Formula & Space group & Case & lab value & Functional & Remark & net spin moment [μB/atom] \\
\hline
hexagonal Al₉Cr₂Sr & P6/mmm & - & - & DFT-PBE & - & 0.00 \\
Fe3Cu5 & P4mm & - & - & DFT-PBEsol & - & 0.95 \\
orthorhombic CrInO₃ & Pna2₁ & antiferromagnetic order between adjacent (001) planes & - & PBE+U & - & 0.00 \\
SnVSe₄ & - & ultrathin sheet, strained +1.5% along both in-plane axes & - & DFT-PBE & - & 0.15 \\
cubic TiRuSrBaO₆ & F4̄3m & - & - & DFT-r2SCAN & - & 0.20 \\
trigonal SnCdCu₂O₄ & P3̄m1 & - & - & PBE+U+D3(BJ) & - & 0.00 \\
hexagonal Mn₁₂Gd₂As₃P₄ & P6̄ & - & - & PBE+U & - & 0.51 \\
orthorhombic RuTiPb₂O₆ & Pmm2 & ε_biax = +1.6% in the (001) plane & - & AM05 & - & 0.04 \\
tetragonal Ga₂FeTe₄ & P4̄2m & - & - & DFT-PBE & not the ground state & 0.55 \\
triclinic MnCoLiO₃ & P1̄ & - & - & DFT-r2SCAN & - & 0.00 \\
VFeI6 & - & sheet & - & DFT-r2SCAN & - & 0.38 \\
monoclinic Cr₂NbTa₃N₆ & Pm & antiferromagnetic order between adjacent (001) planes & - & vdW-DF-C09 & - & 0.01 \\
trigonal Bi₂VMn & P3̄m1 & - & - & DFT-PBE & - & 1.35 \\
K4CuCrS4 & I222 & -1% biaxial strain in the (001) plane & - & PW91 & - & 0.30 \\
MnPdPtNi9 & P4mm & - & - & DFT-PBEsol & - & 0.80 \\
hexagonal BiGaFe₃Mn₃ & P6̄m2 & - & - & DFT-PBE & - & 1.45 \\
orthorhombic Cr₂Cu₃NaF₁₂ & Cmmm & - & - & PBE+U & - & 0.22 \\
Lu2MnO4 & P4/ncc & - & - & PBE+U & - & 0.00 \\
tetragonal CoLa₂O₄ & I4/mmm & ε_biax = -2.4% in the (001) plane & - & DFT-PBEsol & - & 0.21 \\
B2 FeCo & Pm3̄m & - & saturation moment per atom = 2.5 μB (ordered CsCl type, 298 K, atomically ordered, approximate value) & DFT-PBEsol & - & 2.29 \\
rhombohedral NiMn & R3̄m & in the MoNi lattice & - & DFT-PBE & - & 2.01 \\
tetragonal SnRuSr₂O₆ & I4/m & ε_biax = -1.6% in the (001) plane & - & DFT-PBEsol & - & 0.20 \\
tetragonal MnRbSb & P4/nmm & ε_biax = +3% in the (001) plane & - & TASK & - & 0.00 \\
rhombohedral Ru₂ScLaO₆ & R3 & - & - & DFT-PBE & - & 0.20 \\
Ba2CuB6O12 & R-3 & - & - & DFT-PBE & - & 0.05 \\
monoclinic Ni₂Na₂B₂O₇ & Cc & - & - & PBE+U & - & 0.00 \\
monoclinic FeBiSc₂O₆ & Cm & ε_biax = -2% in the (001) plane & - & PBE+U & - & 0.50 \\
monoclinic Ti₃Ba₃O₈ & C2/m & -2% [100] uniaxial strain & - & DFT-PBE & - & 0.14 \\
orthorhombic NiMnGe & Pnma & +3.6% [010] uniaxial strain & - & optB88-vdW & - & 0.98 \\
IrMn & P4/mmm & +3% uniaxial strain along [110], other dimensions held & - & DFT (LDA) & doubtful & 0.43 \\
AsCoO2S & Pmm2 & at 4.5 GPa & - & DFT (LDA) & - & 0.00 \\
FeO & Fm-3m & - & - & DFT-PBEsol & - & 2.00 \\